r2SCAN predicts that Sc4V3FeO12 [P-1] has a density of states N(E) averaged over approximately EF ± 0.4 eV of 0.331 states/eV per atom, an electron spin polarization in an energy window around EF of 45.08 %, a largest single-site spin moment (m_max) of 3.860 Bohr magnetons and an E_mix (ref. ScVO3 and ScFeO3, both Pnma) of 0.431 meV atom⁻¹.
r2SCAN predicts that neutral Fe on the Ta site in TaFeB4 [P6/mmm] (24-atom cell) has a density of states N(E) averaged over approximately EF ± 0.4 eV of 0.389 states/eV per atom, an electron spin polarization in an energy window around EF of -48.64 %, a total spin magnetic moment of the cell of 10.13 Bohr magnetons and a largest single-site spin moment (m_max) of 3.140 Bohr magnetons.